Compound & Space group & System & Functional & Remark & Result \\
\hline
N occupying a lattice site of Si with additional H near the interface between a film of Si2N2O and its Si(001) substrate & - & Si side of interface 1, d = 3.9 Å & r2SCAN & one site in one model; this method missed its lab check & relaxed Si-H bond length, charge +1 1.484 Å; ωe of the Si-H stretch, charge state +1 2203 cm^-1; anharmonic Si–H stretching frequency, charge state +1 2130 cm^-1; harmonic Si-D stretching-mode wavenumber in the +1 charge state 1585 cm^-1; anharmonic Si–D stretching-mode wavenumber (q = +1) 1547 cm^-1 \\
otherwise H-covered Si(001)-2×1 with rebonded SB steps & - & reaction Br* + H* → HBr(g) (recombinative desorption) at two neighbouring rebonded atoms at a step's foot (Si-Br and Ge-H), 4.73 nm² cell & r2SCAN+rVV10 & not checked against measurements & ΔE_rxn (separated products) 2.92 eV \\
a bilayer of GaSe-type In2SSe (S-In-In-Se from the bottom) in AbbA AbbA stacking & - & sites lettered from the bottom, anions in capitals & HSE06-D3(BJ) on r2SCAN+rVV10 geometries & not checked against measurements & change in electrostatic potential from the bottom vacuum to the top vacuum 396.2 mV \\
Nb2O5 glass & - & reaction Nb-O + H2S → Nb-SH + H-O of one molecule with one Nb-O bond, one bond chosen as representative, 2.01 Å long, coordination 5 O at the attacked Nb and 2 Nb at the leaving O, angle at that O 141° & transition-state theory on r2SCAN+rVV10 & not checked against measurements; a learned potential made the glass; other bonds change too; the search is unsure in glasses with a metal; the attacked bond doesn't fully break; no tunnelling or back reaction & log₁₀ of the pseudo-first-order rate constant per bond in s⁻¹, in equilibrium with gas at 1 bar and 400 °C -2.9; log₁₀ of the pseudo-first-order rate constant per bond in s⁻¹, in equilibrium with gas at 1 bar and 900 °C 0.5 \\
m-HfO2 & - & W_Hf-Y_Hf, charge 0, spin 1/2, about C1 symmetry, nucleus: Hf with 7 O at 2.04 to 2.23 Å, 3.4 Å from the atom with the most spin & r2SCAN on HSE06 geometries & hardly checked against measurements for such a metal; the isotropic part lacks core polarization & isotropic hyperfine coupling constant of ¹⁷⁷Hf 27.5 MHz; axial part (A∥ − A_iso)/2 of the ¹⁷⁷Hf hyperfine tensor 0.86 MHz \\
atomic H on Si-precovered Mo(321) (5.4 Si/nm²) & - & periodic surface cell of 1.11 square nanometres & rev-vdW-DF2 & - & net Bader charge of the adsorbate -0.44 e; change in work function due to adsorption 0.00 eV; highest-frequency harmonic mode of the adsorbate 1136 cm^-1 \\
hydroxylated bixbyite In2O3(111), with 3.4 bridging OH per nm² & - & C atom (in CH4InO; bonded to 3 H and In) of the adsorbed product of the step O-InMe2* + H2O → O-InMe(OH)* + CH4 (earlier: InMe3 binds at O-H and loses Me as CH4), coverage 0.56 per nm² & PBEsol ΔSCF on r2SCAN+rVV10 geometries & its lab check passed, but had no case like this; the product may have lower forms & C 1s core-level binding energy (CLBE, from the surface's pre-adsorption vacuum level, aligned to one measured peak) 288.81 eV \\
ordered Ga0.75Al0.25P & #215 & point defect As_i, ordered structure, atoms exchanged with the bulk elements & HSE06 & a lower state may be missing; not checked against measurements & defect formation energy of the -1 charge state for EF at the valence band edge 5.51 eV \\
a-In–Ga–Zn–O with cation ratio In:Ga:Zn = 2:1:3 & - & O atom (bonded to 1 In, 1 Ga and 2 Zn; 3.44 Å from the defect) at interstitial H (charge -1; as a hydroxyl; nearest metals Zn at 2.3 Å, Zn at 2.3 Å, Zn at 2.5 Å, Zn at 2.6 Å and Zn at 2.8 Å) & r2SCAN & not checked against measurements; a learned potential made the glass; metals trap two of the electrons, and in HSE06 such forms are almost never as stable as charge +1; includes a lasting rearrangement of the glass; without the cell's charged background, about 0.2 eV higher per unit of positive charge; with the core hole its sign may differ & O 1s binding energy shift without final-state effects, relative to the O average in the defect-free film -0.01 eV; initial-state O 1s core-level binding energy shift relative to the same atom in the defect-free structure -0.15 eV \\
α-quartz SiO2 & P3221 & Sn on Si's site next to interstitial H, in its lowest form at each charge & HSE06 & the supercell may bias an open shell's anisotropy; not checked against measurements & strain derivative of the formation energy in charge state 0 under tensile biaxial strain in the (001) plane -132 meV/%; dE_f/dε for uniaxial stress ∥ [100] (ε > 0 in tension, q = 0, min. over orientations) -78 meV/%; strain sensitivity of the defect formation energy under [100] uniaxial tensile stress, signed maximum over orientations (q = 0) -34 meV/% \\
Co substituting for Si at the coincidence interface of C54 TiSi2(001) with Si-terminated 3C-SiC(111) & - & one solute atom per 0.59 nm², matched at 3:7 surface cells, rotated by 10.7°, SiC strained by 1.6% and 1%, with a the shortest axis and c the longest & PBEsol & the same calculation in r2SCAN missed its lab check; an idealized interface, with no sites tried inside the SiC & Rice-Wang change in work of separation per solute atom, solute on the TiSi2 fracture surface (negative if embrittling) 0.26 eV \\
gaseous ZrCl & - & name: zirconium monochloride & binary-encounter-Bethe (BEB) theory on G0W0 levels//ωB97X-D3(BJ) & not checked against measurements; a ground state's spin is unsure & ⟨σ_ion v⟩ for Maxwellian electrons at kT_e = 2 eV 1.8e-15 m³/s; ⟨σ_ion v⟩ for Maxwellian electrons at kT_e = 3 eV 8.2e-15 m³/s; ⟨σ_ion v⟩ for Maxwellian electrons at kT_e = 5 eV 3.3e-14 m³/s; ⟨σ_ion v⟩ for Maxwellian electrons at kT_e = 10 eV 1.1e-13 m³/s \\
a 5-atom Zn cluster on Cu(100) & - & lowest form found, unreacted with the surface & RPBE & the same calculation in r2SCAN+rVV10 missed its lab check; a larger cell may hold a lower, longer shape & Eb/n relative to isolated adatoms (positive = attractive) 0.07 eV; energy to remove one atom from the cluster as an isolated adatom 0.12 eV; energy per atom relative to the bulk metal -0.17 eV; binding energy per atom relative to free atoms (positive = bound) 0.91 eV; dissociation energy into adsorbed 3-atom and 2-atom clusters 0.10 eV \\
clean Ru(0001) surface & - & band of the symmetric N-C stretch of CH3 bonded to N (one mode per cell) at the reacting site before the step NMe2* → MeN=CH2* + H* (earlier: NMe2 is adsorbed alone), slab model with a cell area of 1.0 nm² & r2SCAN+rVV10 & such values missed their lab check in r2SCAN+rVV10 & ω_harm 924 cm^-1; harmonic frequency with H replaced by D 804 cm^-1 \\
clean C54 TiSi2(001) surface & - & surface Ti atom (bonded to 7 Si, and to N of the adsorbate; 0.1 Å above the adsorbate-free surface's top heavy atom; one of 2 alike) beside intact adsorbed Zr(NMe2)4, adsorbate coverage of 0.64 per nm² & r2SCAN on r2SCAN+rVV10 geometries & the thin slab distorts; the surface is metastable, as it has a lower form; a bond of the surface opens & Q_Bader of Ti (ground state) 1.36 e; Bader charge on core-ionised Ti, counting the hole's positive charge 0.96 e; range (max − min) of Ti 2p3/2 shifts over like atoms in the initial-state approximation 0.08 eV \\
CHF3 on GaN(0001) with 75% of top Ga sites capped by OH and 25% by H2O & - & molecular adsorbate, areal density 0.95 nm⁻² & ωB97M-V//r2SCAN+rVV10 & not checked against measurements; the slab has an unscreened polarization field; the surface is metastable, as it has a lower form & adsorption energy (negative if bound) -0.32 eV \\
the reaction CH3CO* → CH3C* + O* on Al-terminated NiAl(100) & - & - & optB88-vdW//rev-vdW-DF2 & the same calculation in rev-vdW-DF2 missed its lab check & forward barrier Ea,fwd, referenced to the adsorbed reactant 0.30 eV \\
the second transition state in the aqueous cleavage of the Si-O bond of Si(OH)3-OSi(OH)2F (a cluster model of SiO2) by HF2⁻ & - & 3 further explicit waters, etchant at 1 mol/L, associative path; at this point: Si-O breaks and H transfer & ωB97M-V/SMD//B3LYP-D4 & - & WBI(Si–O_leaving) 0.36; charge of the central Si in Knizia's intrinsic atomic orbital scheme 1.92 e; q_IAO(leaving O) -0.93 e \\
monoclinic ZrO2 & P21/c & Co on Zr's site, charge +1, spin 2, about C1 symmetry, nucleus: O with 1 Co at 1.92 Å and 2 Zr at 2.08 to 2.09 Å, 1.92 Å from the atom with the most spin & PBEsol on HSE06 geometries & a lower, rearranged state exists; the ground state is unsure; another electronic state than HSE06's & ¹⁷O Fermi contact term -2.89 MHz; ¹⁷O anisotropic hfi parameter (A∥ − a)/2 0.51 MHz; ¹⁷O NQCC -6.15 MHz; atomic spin population (Voronoi partitioning) -0.019 electrons \\
Si(100)-(2×1):F with one F per dimer atom & - & etch step (*Si)2(*SiF)Si• + SF4(g) → (*Si)2(*SiF)SiF + SF3(g) (the dangling bond taking F from SF4), lateral cell size: 1.18 nm² & r2SCAN+rVV10 & a structure isn't fully relaxed; its k-points omit Γ, so the gap may be too wide & slab HOMO energy vs. vacuum after reaction, with any gas-phase product removed -6.77 eV; slab LUMO energy vs. vacuum after reaction, with any gas-phase product removed -5.34 eV \\
hexagonal La2O3 & #164 & Al_La-Zr_La, charge +1, C1 but nearly Cs symmetry, local vibrational mode: the 2nd highest of 4 found about its light atoms & PBEsol at r2SCAN's lattice & its lab check passed, but had no case like this & harmonic vibrational wavenumber 671 cm^-1 \\
cation-codoped polar orthorhombic ZrO2 containing Mg (3.12% of cation sites) and Ta (6.25% of cation sites) & - & stress-free, one Zr29Ta2MgO64 SQS, homogeneous ferroelectric reversal along the tetragonal-mediated path & r2SCAN+rVV10 & - & average anion displacement during polarization switching, measured against the cations 0.567 Å; path-averaged effective charge of an anion -1.98 e \\
crystalline InGaZnO4 (R3m) at a substitutional Sb doping level of 1.4×10²¹/cm³ (Zn-site fraction 11.1%) & - & Ga/Zn layer-ordered crystal, periodic neutral dopants on Cs sites, pristine r2SCAN cell, no SOC & r2SCAN & not checked against measurements; another form is close in energy, and other methods may prefer it & doped-to-undoped band velocity ratio at the Fermi surface, corrected for supercell band folding 0.90; fraction of spectral weight remaining in the unfolded band at the Fermi surface (FS) 80 %; fraction of the band's weight on antimony at the Fermi surface 3.9 %; host band weight on the substitution site before doping (at the Fermi surface) 0.8 % \\
a-In–Ga–Zn–O with cation ratio In:Ga:Zn = 3:2:1 & - & O atom (bonded to 1 Ga and 2 Zn; 3.09 Å from the defect) at an O vacancy (charge +2; the missing O was bonded to 3 In and 1 Zn; nearest metals In at 2.3 Å, In at 2.3 Å, Zn at 2.5 Å, In at 2.5 Å and Ga at 3.4 Å) & LAK on r2SCAN geometries & such values missed their lab check; a learned potential made the glass; includes a lasting rearrangement of the glass & ¹⁷O QCC (C_Q) 5.18 MHz \\